Calculated properties

Compound, System, Theory, Remark, Result
2H-WSe2, Al replacing W, DD-RSH-CAM, -, minimum Al–Se interatomic distance in charge state 0 2.52 Å; displacement of Al from the lattice site in charge state 0 0.06 Å; minimum Al–Se interatomic distance in charge state -2 2.49 Å; displacement of Al from the lattice site in charge state -2 0.05 Å
AlN in the zinc blende structure with zinc occupying 12.5% of the cation sites and compensating vacancies at 4.17% of the nitrogen sites, "stress-free, Al42Zn6N46 SQS supercell, one configuration", HSE06 on r2SCAN+rVV10 geometries, not checked against measurements, total energy difference with respect to the wurtzite phase 77.0 meV per formula unit